Calculated properties

amorphous In-Ga-Zn oxide (In:Ga:Zn = 2:1:2), O atom (neighbours Ga at 1.91 Å (which has 5 O), In at 2.13 Å (5 O), Zn at 2.17 Å (4 O), In at 2.30 Å (6 O)), defect-free, quenched sample 7, 1 eV broadening, energy scale calibrated to ZnO's measured peak by LAK with a full core hole on r²SCAN geometries (remark: such values missed their lab check; a learned potential made the glass) -> O K-edge absorption onset at a cross section of 0.25 Mb 531.98 eV, centre of gravity of the oxygen K-edge X-ray absorption spectrum over 528–548 eV 538.21 eV, position of the 1st of 2 absorption peaks at the O K edge 534.5 eV, absorption peak position E_peak at the O K edge (peak 2 of 2) 538.3 eV
amorphous ternary oxide containing indium and gallium in a mole ratio of 2 to 1, O atom (neighbours Ga at 1.90 Å (which has 4 O), In at 2.12 Å (6 O), In at 2.17 Å (6 O), In at 2.26 Å (6 O)), quenched sample no. 6, free of defects, convolved with a 1 eV broadening function, energies calibrated on the observed peak of ZnO by LAK with a full core hole on r²SCAN geometries (remark: such values missed their lab check; a learned potential made the glass) -> O K-edge absorption onset at a cross section of 0.25 Mb 532.80 eV, centre of gravity of the oxygen K-edge X-ray absorption spectrum over 528–548 eV 538.59 eV, position of the 1st of 3 absorption peaks at the O K edge 534.4 eV, absorption peak position E_peak at the O K edge (peak 2 of 3) 538.2 eV, position of the 3rd of 3 oxygen K-edge X-ray absorption peaks 543.9 eV
amorphous In-Ga-Zn oxide (In:Ga:Zn = 3:2:1), O atom (neighbours Ga at 1.80 Å (which has 5 O), Zn at 2.03 Å (5 O), In at 2.11 Å (6 O)), defect-free, quenched sample 2, 1 eV broadening, energy scale calibrated to ZnO's measured peak by r²SCAN with a full core hole (remark: such values missed their lab check; a learned potential made the glass) -> O K-edge absorption onset at a cross section of 0.25 Mb 531.94 eV, centre of gravity of the oxygen K-edge X-ray absorption spectrum over 528–548 eV 538.75 eV, position of the 1st of 3 absorption peaks at the O K edge 534.2 eV, absorption peak position E_peak at the O K edge (peak 2 of 3) 540.4 eV, position of the 3rd of 3 oxygen K-edge X-ray absorption peaks 543.3 eV
Ga2O3 in the amorphous phase, O atom (neighbours Ga at 1.85 Å (which has 4 O), Ga at 1.88 Å (4 O), Ga at 1.92 Å (5 O)), quenched sample no. 8, free of defects, convolved with a 1 eV broadening function, energies calibrated on the observed peak of ZnO by LAK with a full core hole on r²SCAN geometries (remark: such values missed their lab check; a learned potential made the glass) -> O K-edge absorption onset at a cross section of 0.25 Mb 533.12 eV, centre of gravity of the oxygen K-edge X-ray absorption spectrum over 528–548 eV 538.71 eV, position of the 1st of 4 absorption peaks at the O K edge 535.1 eV, absorption peak position E_peak at the O K edge (peak 2 of 4) 536.3 eV, position of the 3rd of 4 oxygen K-edge X-ray absorption peaks 538.0 eV, energy of the 4th of 4 peaks in the oxygen K-edge X-ray absorption spectrum 546.9 eV
amorphous InGaZnO_x (In/Ga/Zn molar ratio 1/3/6), O atom (neighbours Ga at 1.83 Å (which has 4 O), Zn at 1.93 Å (4 O), Zn at 1.93 Å (4 O)), quenched sample no. 7, free of defects, convolved with a 1 eV broadening function, energies calibrated on the observed peak of ZnO by LAK with a full core hole on r²SCAN geometries (remark: such values missed their lab check; a learned potential made the glass) -> O K-edge absorption onset at a cross section of 0.25 Mb 532.09 eV, centre of gravity of the oxygen K-edge X-ray absorption spectrum over 528–548 eV 538.63 eV, position of the 1st of 2 absorption peaks at the O K edge 534.0 eV, absorption peak position E_peak at the O K edge (peak 2 of 2) 537.1 eV
underdense amorphous InGaZnO4 of density 4.75 g/cm³, O atom (neighbours Ga at 1.88 Å (which has 4 O), Ga at 1.91 Å (4 O), In at 2.29 Å (5 O); 2.28 Å from the defect) at an O vacancy (charge +2; the missing O was bonded to 2 In and 1 Ga; nearest metals In at 1.9 Å, In at 2.5 Å, Ga at 2.7 Å, Ga at 3.4 Å and In at 3.8 Å), broadening width 1 eV, energies corrected to reproduce the experimental peak in ZnO by r²SCAN with a full core hole (remark: such values missed their lab check; a learned potential made the glass) -> O K-edge absorption onset at a cross section of 0.25 Mb 531.63 eV, centre of gravity of the oxygen K-edge X-ray absorption spectrum over 528–548 eV 538.10 eV, position of the 1st of 3 absorption peaks at the O K edge 532.7 eV, absorption peak position E_peak at the O K edge (peak 2 of 3) 534.4 eV, position of the 3rd of 3 oxygen K-edge X-ray absorption peaks 537.9 eV
amorphous InGaZnO_x (In/Ga/Zn molar ratio 2/3/1), O atom (neighbours Ga at 1.85 Å (which has 4 O), Ga at 2.00 Å (5 O), In at 2.10 Å (6 O)), quenched sample no. 8, free of defects, convolved with a 1 eV broadening function, energies calibrated on the observed peak of ZnO by r²SCAN with a full core hole (remark: such values missed their lab check; a learned potential made the glass) -> O K-edge absorption onset at a cross section of 0.25 Mb 532.07 eV, centre of gravity of the oxygen K-edge X-ray absorption spectrum over 528–548 eV 538.85 eV, position of the 1st of 2 absorption peaks at the O K edge 534.4 eV, absorption peak position E_peak at the O K edge (peak 2 of 2) 540.8 eV
amorphous In-Ga-Zn oxide (In:Ga:Zn = 1:4:1), O atom (neighbours Ga at 1.84 Å (which has 5 O), Ga at 2.09 Å (6 O), In at 2.20 Å (5 O), Ga at 2.25 Å (4 O); 2.43 Å from the defect) at an O vacancy (charge 0; the missing O was bonded to 3 Ga; nearest metals Ga at 1.5 Å, Ga at 1.7 Å, Ga at 2.3 Å, Ga at 3.1 Å and Zn at 3.1 Å), 1 eV broadening, energy scale calibrated to ZnO's measured peak by r²SCAN with half a core hole (remark: such values missed their lab check; a learned potential made the glass) -> O K-edge absorption onset at a cross section of 0.25 Mb 531.63 eV, centre of gravity of the oxygen K-edge X-ray absorption spectrum over 528–548 eV 538.96 eV, position of the 1st of 3 absorption peaks at the O K edge 533.6 eV, absorption peak position E_peak at the O K edge (peak 2 of 3) 535.3 eV, position of the 3rd of 3 oxygen K-edge X-ray absorption peaks 539.9 eV
amorphous InGaZnO_x (In/Ga/Zn molar ratio 10/1/1), O atom (neighbours Ga at 1.89 Å (which has 3 O), In at 2.14 Å (5 O), In at 2.29 Å (5 O), In at 2.29 Å (6 O); 2.27 Å from the defect) at an O vacancy (charge 0; the missing O was bonded to 2 In and 1 Ga; nearest metals Ga at 1.5 Å, In at 1.6 Å, In at 2.3 Å, In at 3.2 Å and In at 3.5 Å), broadening width 1 eV, energies corrected to reproduce the experimental peak in ZnO by LAK with a full core hole on r²SCAN geometries (remark: such values missed their lab check; a learned potential made the glass) -> O K-edge absorption onset at a cross section of 0.25 Mb 531.41 eV, centre of gravity of the oxygen K-edge X-ray absorption spectrum over 528–548 eV 538.41 eV, position of the 1st of 3 absorption peaks at the O K edge 534.2 eV, absorption peak position E_peak at the O K edge (peak 2 of 3) 541.3 eV, position of the 3rd of 3 oxygen K-edge X-ray absorption peaks 544.6 eV
amorphous ternary oxide containing indium and gallium in a mole ratio of 1 to 5, O atom (neighbours Ga at 1.78 Å (which has 4 O), Ga at 1.86 Å (5 O); 2.41 Å from the defect) at an O vacancy (charge +2; the missing O was bonded to 3 Ga; nearest metals Ga at 1.9 Å, Ga at 2.2 Å, Ga at 2.8 Å, Ga at 3.0 Å and Ga at 3.3 Å), broadening width 1 eV, energies corrected to reproduce the experimental peak in ZnO by LAK with a full core hole on r²SCAN geometries (remark: such values missed their lab check; a learned potential made the glass; includes a lasting rearrangement of the glass) -> O K-edge absorption onset at a cross section of 0.25 Mb 531.85 eV, centre of gravity of the oxygen K-edge X-ray absorption spectrum over 528–548 eV 538.20 eV, position of the 1st of 4 absorption peaks at the O K edge 534.1 eV, absorption peak position E_peak at the O K edge (peak 2 of 4) 537.4 eV, position of the 3rd of 4 oxygen K-edge X-ray absorption peaks 541.4 eV, energy of the 4th of 4 peaks in the oxygen K-edge X-ray absorption spectrum 543.7 eV
amorphous ternary oxide containing indium and zinc in a mole ratio of 1 to 2, O atom (neighbours Zn at 1.93 Å (which has 4 O), Zn at 1.98 Å (4 O), Zn at 2.05 Å (4 O), In at 2.23 Å (6 O)), quenched sample no. 4, free of defects, convolved with a 1 eV broadening function, energies calibrated on the observed peak of ZnO by r²SCAN with half a core hole (remark: such values missed their lab check; a learned potential made the glass) -> O K-edge absorption onset at a cross section of 0.25 Mb 531.83 eV, centre of gravity of the oxygen K-edge X-ray absorption spectrum over 528–548 eV 538.62 eV, position of the 1st of 2 absorption peaks at the O K edge 536.1 eV, absorption peak position E_peak at the O K edge (peak 2 of 2) 544.9 eV
amorphous Ga-Zn oxide (Ga:Zn = 2:1), mean spectrum of 8 random O atoms, defect-free, quenched sample 8, 1 eV broadening, energy scale calibrated to ZnO's measured peak by LAK with a full core hole on r²SCAN geometries (remark: such values missed their lab check; a learned potential made the glass) -> O K-edge absorption onset at a cross section of 0.25 Mb 532.51 eV, centre of gravity of the oxygen K-edge X-ray absorption spectrum over 528–548 eV 538.71 eV, position of the only O K-edge absorption peak 534.9 eV
amorphous ternary oxide containing indium and gallium in a mole ratio of 1 to 2, O atom (neighbours Ga at 1.88 Å (which has 5 O), Ga at 2.01 Å (6 O), In at 2.17 Å (6 O), In at 2.34 Å (6 O); 2.69 Å from the defect) at an O vacancy (charge +2; the missing O was bonded to 1 In and 2 Ga; nearest metals Ga at 2.1 Å, In at 2.1 Å, Ga at 2.2 Å, Ga at 2.6 Å and Ga at 3.4 Å), broadening width 1 eV, energies corrected to reproduce the experimental peak in ZnO by LAK with a full core hole on r²SCAN geometries (remark: such values missed their lab check; a learned potential made the glass) -> O K-edge absorption onset at a cross section of 0.25 Mb 532.21 eV, centre of gravity of the oxygen K-edge X-ray absorption spectrum over 528–548 eV 538.74 eV, position of the 1st of 3 absorption peaks at the O K edge 534.8 eV, absorption peak position E_peak at the O K edge (peak 2 of 3) 538.9 eV, position of the 3rd of 3 oxygen K-edge X-ray absorption peaks 541.7 eV
amorphous ternary oxide containing indium and zinc in a mole ratio of 5 to 1, O atom (neighbours In at 2.04 Å (which has 5 O), In at 2.07 Å (6 O), In at 2.11 Å (5 O)), lower-energy rearrangement of defect-free quenched sample 5, with a broadening of 1 eV, photon energies calibrated to the peak measured for ZnO by r²SCAN with a full core hole (remark: such values missed their lab check; a learned potential made the glass) -> O K-edge absorption onset at a cross section of 0.25 Mb 531.05 eV, centre of gravity of the oxygen K-edge X-ray absorption spectrum over 528–548 eV 538.52 eV, position of the 1st of 4 absorption peaks at the O K edge 534.1 eV, absorption peak position E_peak at the O K edge (peak 2 of 4) 537.3 eV, position of the 3rd of 4 oxygen K-edge X-ray absorption peaks 539.8 eV, energy of the 4th of 4 peaks in the oxygen K-edge X-ray absorption spectrum 542.4 eV
amorphous ternary oxide containing indium and zinc in a mole ratio of 2 to 1, O atom (neighbours Zn at 1.97 Å (which has 4 O), Zn at 2.02 Å (5 O), In at 2.13 Å (6 O), In at 2.17 Å (6 O)), quenched sample no. 5, free of defects, convolved with a 1 eV broadening function, energies calibrated on the observed peak of ZnO by LAK with a full core hole on r²SCAN geometries (remark: such values missed their lab check; a learned potential made the glass) -> O K-edge absorption onset at a cross section of 0.25 Mb 532.12 eV, centre of gravity of the oxygen K-edge X-ray absorption spectrum over 528–548 eV 538.52 eV, position of the 1st of 3 absorption peaks at the O K edge 534.9 eV, absorption peak position E_peak at the O K edge (peak 2 of 3) 536.6 eV, position of the 3rd of 3 oxygen K-edge X-ray absorption peaks 541.9 eV